lithium calcium tin selenide LiCa₇Sn₄Se₁₆ (C2/m) by r²SCAN -> bulk modulus 35 GPa